## Co1 Cr3 Ni12 (P4/mmm)
r²SCAN results
Co–Ni nearest-neighbor distance: 2.46 Å
NN Ni–Ni separation: 2.46 Å
Cr–Ni nearest-neighbor distance: 2.48 Å

## Ca2 Cu1 Ge3 (Fmmm)
r²SCAN results
Cu–Ge nearest-neighbor distance: 2.32 Å
Ca–Ge nearest-neighbor distance: 3.21 Å